First-principles data

Formula	Space group	Method	Unscreened plasma frequency [eV]	√⟨v_F²⟩ [×10⁵ m/s]	Figure of merit ρ0λ [×10⁻¹⁶ Ω m²]	Smallest principal plasma frequency [eV]	Maximum Drude plasma frequency [eV]	ρλ along the most favorable axis [×10⁻¹⁶ Ω m²]
Ti5Rh6Ga	Immm	DFT-r2SCAN	3.32	3.08	15.8	1.74	4.84	8.22